First-principles data

DFT (r2SCAN) predicts that UVN₂ in Pnma, #62 has a bulk modulus of 217 GPa. DFT (r2SCAN) predicts that PbPu(BO3)2 in R-3 has an average volume per atom of 13 Å^3/atom. DFT (r2SCAN) predicts that Y₆O₅F₈ in P2₁/c, #14 has a distance to the convex hull of 13 meV/atom, a cohesive energy of 6.68 eV atom⁻¹ and a ρ_calc of 5.11 g/cm³. r2SCAN+U+rVV10 gives Ti₃Br₇Cl in Cm, #8 an in-plane hole effective mass m*h,∥ of 1.3 m0, a hole DOS effective mass of 1.6 m0, a valence-band effective DOS at 300 K of 5.2e+19 per cm³, an energy offset ΔE to the next same-spin valence band of 0.12 eV and a separation of the valence-band edges of the two spin channels of 1.79 eV.